Simulation summary

AgPd2S4 (Fd-3m) by r2SCAN meta-GGA -> reflectance at 450 nm 47 %, reflectance at 550 nm 51 %, reflectance at 633 nm 46 %, reflectance at 650 nm 45 %
Sr3Ru2Sn7 (Cmmm) by r2SCAN meta-GGA -> reflectance at 450 nm 47 %, reflectance at 550 nm 46 %, reflectance at 633 nm 48 %, reflectance at 650 nm 49 %
MnCoNiSi (F-43m) by r2SCAN meta-GGA -> reflectance at 450 nm 38 %, reflectance at 550 nm 47 %, reflectance at 633 nm 41 %, reflectance at 650 nm 39 %
SrAg2 (P6/mmm) by r2SCAN meta-GGA -> reflectance at 450 nm 62 %, reflectance at 550 nm 67 %, reflectance at 633 nm 62 %, reflectance at 650 nm 61 %
SrTiNbIr2 (I-4m2) by r2SCAN meta-GGA -> reflectance at 450 nm 43 %, reflectance at 550 nm 43 %, reflectance at 633 nm 45 %, reflectance at 650 nm 45 %
MgCuGe (P4/nmm) by r2SCAN meta-GGA -> reflectance at 450 nm 39 %, reflectance at 550 nm 24 %, reflectance at 633 nm 56 %, reflectance at 650 nm 59 %
Ta2V3Ge (R-3m) by r2SCAN meta-GGA -> reflectance at 450 nm 54 %, reflectance at 550 nm 60 %, reflectance at 633 nm 57 %, reflectance at 650 nm 56 %
Ca2Pt6Si3 (P-62m) by r2SCAN meta-GGA -> reflectance at 450 nm 50 %, reflectance at 550 nm 49 %, reflectance at 633 nm 54 %, reflectance at 650 nm 55 %
Y2Ir3CuP4 (P-4m2) by r2SCAN meta-GGA -> reflectance at 450 nm 38 %, reflectance at 550 nm 35 %, reflectance at 633 nm 41 %, reflectance at 650 nm 43 %
La2Pd2Ge (C2/c) by r2SCAN meta-GGA -> reflectance at 450 nm 43 %, reflectance at 550 nm 52 %, reflectance at 633 nm 54 %, reflectance at 650 nm 54 %
TaCo4Ir (F-43m) by r2SCAN meta-GGA -> reflectance at 450 nm 55 %, reflectance at 550 nm 56 %, reflectance at 633 nm 54 %, reflectance at 650 nm 55 %
Sb (I41/amd) by r2SCAN+rVV10 -> reflectance at 450 nm 83 %, reflectance at 550 nm 87 %, reflectance at 633 nm 89 %, reflectance at 650 nm 89 %
NbIr (Pmma) by r2SCAN meta-GGA -> reflectance at 450 nm 57 %, reflectance at 550 nm 55 %, reflectance at 633 nm 55 %, reflectance at 650 nm 54 %
Ba2MgIr4Si4 (Cmcm) by r2SCAN meta-GGA -> reflectance at 450 nm 41 %, reflectance at 550 nm 43 %, reflectance at 633 nm 45 %, reflectance at 650 nm 46 %
SrPd2In5 (Immm) by r2SCAN meta-GGA -> reflectance at 450 nm 60 %, reflectance at 550 nm 68 %, reflectance at 633 nm 69 %, reflectance at 650 nm 69 %
Hf4NiPt (I422) by r2SCAN meta-GGA -> reflectance at 450 nm 55 %, reflectance at 550 nm 57 %, reflectance at 633 nm 60 %, reflectance at 650 nm 61 %
V6NiAs (Pm-3) by r2SCAN meta-GGA -> reflectance at 450 nm 61 %, reflectance at 550 nm 65 %, reflectance at 633 nm 67 %, reflectance at 650 nm 68 %
YCuBC (P4/nmm) by r2SCAN meta-GGA -> reflectance at 450 nm 41 %, reflectance at 550 nm 38 %, reflectance at 633 nm 45 %, reflectance at 650 nm 45 %
Pd5GeAs (P4/mmm) by r2SCAN meta-GGA -> reflectance at 450 nm 55 %, reflectance at 550 nm 63 %, reflectance at 633 nm 67 %, reflectance at 650 nm 65 %
Ba8RhPd2Pt (Cmmm) by r2SCAN meta-GGA -> reflectance at 450 nm 35 %, reflectance at 550 nm 37 %, reflectance at 633 nm 48 %, reflectance at 650 nm 50 %
L21 Pd2MnIn by r2SCAN meta-GGA -> reflectance at 450 nm 41 %, reflectance at 550 nm 45 %, reflectance at 633 nm 55 %, reflectance at 650 nm 59 %
BaMg2Pd2Ga2 (R-3m) by r2SCAN meta-GGA -> reflectance at 450 nm 36 %, reflectance at 550 nm 60 %, reflectance at 633 nm 65 %, reflectance at 650 nm 65 %
LaY2ScSe4 (P2/m) by r2SCAN meta-GGA -> reflectance at 450 nm 13 %, reflectance at 550 nm 40 %, reflectance at 633 nm 56 %, reflectance at 650 nm 60 %
Ca2Pt2InGa3 (Cm) by r2SCAN meta-GGA -> reflectance at 450 nm 51 %, reflectance at 550 nm 51 %, reflectance at 633 nm 55 %, reflectance at 650 nm 56 %
Sr2LaRh4Sn3 (P-4m2) by r2SCAN meta-GGA -> reflectance at 450 nm 49 %, reflectance at 550 nm 50 %, reflectance at 633 nm 45 %, reflectance at 650 nm 44 %
BaAgSi (P213) by r2SCAN meta-GGA -> reflectance at 450 nm 50 %, reflectance at 550 nm 50 %, reflectance at 633 nm 43 %, reflectance at 650 nm 42 %
Sr3Mg4Ag4 (Immm) by r2SCAN meta-GGA -> reflectance at 450 nm 66 %, reflectance at 550 nm 68 %, reflectance at 633 nm 76 %, reflectance at 650 nm 77 %
Mg6GaSn5 (P2/m) by r2SCAN meta-GGA -> reflectance at 450 nm 72 %, reflectance at 550 nm 71 %, reflectance at 633 nm 70 %, reflectance at 650 nm 69 %
tetragonal LaPt2Ge2 by r2SCAN meta-GGA -> reflectance at 450 nm 43 %, reflectance at 550 nm 41 %, reflectance at 633 nm 53 %, reflectance at 650 nm 54 %
NbSi (P212121) by r2SCAN meta-GGA -> reflectance at 450 nm 49 %, reflectance at 550 nm 51 %, reflectance at 633 nm 54 %, reflectance at 650 nm 54 %
SrPd2As (Pnma) by r2SCAN meta-GGA -> reflectance at 450 nm 46 %, reflectance at 550 nm 42 %, reflectance at 633 nm 44 %, reflectance at 650 nm 44 %
CaRhAl4 (Pmma) by r2SCAN meta-GGA -> reflectance at 450 nm 57 %, reflectance at 550 nm 57 %, reflectance at 633 nm 58 %, reflectance at 650 nm 57 %